Simulation summary

| Crystal | Space group | System | Functional | Remark | Ionization potential [eV] |
|---|---|---|---|---|---|
| alpha-quartz GeO2 | P3121 | (0001) surface, 7.6 Å film | revTPSS | - | 8.27 |
| CdHg2Te3 | Imm2 | (010) surface, 13.8 Å film | AM05 | - | 4.93 |
| ordered Zr0.5Ti0.5O2(001) surface | P2_1 | 5.1 Å film | r2SCAN | - | 4.58 |
| WMoS4 | - | In substituting for Mo in a sheet, under +1% of biaxial strain in its plane, 16.7% In | HSE06@PBE | doubtful | 5.74 |